formula  symmetry  case  theory  remark  net magnetic moment of the simulation cell (spin only) [μB]
NiSr2H5  I4mm  neutral interstitial strontium, 32 atoms/cell  hybrid DFT (HSE06)  doubtful  3.911